{"formula": "Sn5Si2C", "sg": "P3m1", "xc": "DFT (PBEsol)", "lowest optical phonon at the zone centre (negative if imaginary) [cm⁻¹]": 30.43}
{"formula": "Lu3LaN2Se2F2", "sg": "Cm", "case": "-1% biaxial strain in the (010) plane", "xc": "r2SCAN meta-GGA", "lowest optical phonon at the zone centre (negative if imaginary) [cm⁻¹]": 66.38, "mean electronic relative permittivity": 5.630, "long-wavelength refractive index (mean over directions)": 2.373}
{"formula": "AuCaAs", "sg": "P-6m2", "case": "+4.5% uniaxial strain along [1-100], other dimensions held", "xc": "DFT (PBEsol)", "lowest optical phonon at the zone centre (negative if imaginary) [cm⁻¹]": 34.70}
{"formula": "W3Ta5", "sg": "Cmmm", "xc": "EAM (force field)", "lowest optical phonon at the zone centre (negative if imaginary) [cm⁻¹]": 84.54}
{"formula": "InN", "sg": "F-43m", "case": "-0.8% biaxial strain in the (001) plane", "xc": "r2SCAN meta-GGA", "lowest optical phonon at the zone centre (negative if imaginary) [cm⁻¹]": 458.6}
{"formula": "AgTi2As3", "sg": "P-4m2", "xc": "HSE06 hybrid DFT", "lowest optical phonon at the zone centre (negative if imaginary) [cm⁻¹]": 59.29}
{"formula": "ramsdellite TiO2", "case": "at 5 GPa", "xc": "r2SCAN meta-GGA", "lowest optical phonon at the zone centre (negative if imaginary) [cm⁻¹]": 85.77}
{"formula": "TiMoRuPt", "sg": "Ama2", "xc": "SevenNet-0 (machine-learned potential)", "lowest optical phonon at the zone centre (negative if imaginary) [cm⁻¹]": 68.44}
{"formula": "PbSn2GeSe2Te2", "sg": "Pm", "case": "-0.8% biaxial strain in the (001) plane", "xc": "r2SCAN+rVV10", "lowest optical phonon at the zone centre (negative if imaginary) [cm⁻¹]": 23.64}
{"formula": "Nb2HfSi2C5", "sg": "P3m1", "xc": "DFT (PBEsol)", "lowest optical phonon at the zone centre (negative if imaginary) [cm⁻¹]": 36.90}
{"formula": "GaScCdSe2Te2", "sg": "C2", "xc": "DFT (PBEsol)", "lowest optical phonon at the zone centre (negative if imaginary) [cm⁻¹]": 37.75, "mean electronic relative permittivity": 7.970, "long-wavelength refractive index (mean over directions)": 2.823}
{"formula": "NiMo3Se8", "sg": "R-3", "xc": "DFT (PBEsol)", "lowest optical phonon at the zone centre (negative if imaginary) [cm⁻¹]": 74.08}
{"formula": "CdMgSSe", "sg": "Pmm2", "case": "+1.6% biaxial strain in the (010) plane", "xc": "DFT (PBEsol)", "lowest optical phonon at the zone centre (negative if imaginary) [cm⁻¹]": 63.16, "mean lattice thermal conductivity at 300 K [W/(m K)]": 8.351, "mean lattice thermal conductivity at 300 K with a single isotope of each element [W/(m K)]": 8.636}
{"formula": "Sr2LaNbO6", "sg": "Fm-3m", "xc": "r2SCAN meta-GGA", "lowest optical phonon at the zone centre (negative if imaginary) [cm⁻¹]": -209.2, "mean electronic relative permittivity": 4.233, "long-wavelength refractive index (mean over directions)": 2.057, "birefringence (extraordinary less ordinary index)": 0.000}
{"formula": "powellite (MoCaO4)", "case": "-0.5% biaxial strain in the (110) plane", "xc": "r2SCAN meta-GGA", "lowest optical phonon at the zone centre (negative if imaginary) [cm⁻¹]": 114.2}
{"formula": "Ag3CuNi2Sn2", "sg": "Amm2", "xc": "DFT (PBEsol)", "lowest optical phonon at the zone centre (negative if imaginary) [cm⁻¹]": 66.36}
{"formula": "LiCa4P3N6", "sg": "Im-3m", "xc": "DFT (PBEsol)", "lowest optical phonon at the zone centre (negative if imaginary) [cm⁻¹]": -596.7}
{"formula": "Ti3S3Se2Te", "sg": "R3", "case": "at 0.5 GPa", "xc": "r2SCAN+D3(BJ)", "lowest optical phonon at the zone centre (negative if imaginary) [cm⁻¹]": 103.8}
{"formula": "double perovskite TaLa2NaO6", "xc": "CHGNet 0.3.0 (machine-learned potential)", "lowest optical phonon at the zone centre (negative if imaginary) [cm⁻¹]": 47.97}
{"formula": "Au2RhBa", "sg": "R-3m", "xc": "MACE-MPA-0 (machine-learned potential)", "lowest optical phonon at the zone centre (negative if imaginary) [cm⁻¹]": 50.17}
{"formula": "SnGaNaS4", "sg": "I-4", "xc": "r2SCAN meta-GGA", "lowest optical phonon at the zone centre (negative if imaginary) [cm⁻¹]": 85.30, "mean electronic relative permittivity": 4.545, "long-wavelength refractive index (mean over directions)": 2.132, "birefringence (extraordinary less ordinary index)": 0.005}
{"formula": "Ni3W", "sg": "P6_3/mmc", "xc": "SevenNet-l3i5 (machine-learned potential)", "lowest optical phonon at the zone centre (negative if imaginary) [cm⁻¹]": 64.53}
{"formula": "TaSTe", "sg": "F-43m", "xc": "PET-OMAD-S (machine-learned potential)", "lowest optical phonon at the zone centre (negative if imaginary) [cm⁻¹]": 59.04}
{"formula": "ZnNi2Sc2", "sg": "Immm", "xc": "DFT (PBEsol)", "lowest optical phonon at the zone centre (negative if imaginary) [cm⁻¹]": 120.7, "electron-phonon coupling constant λ": 0.291, "electrons' mean free path at 300 K [nm]": 6.410}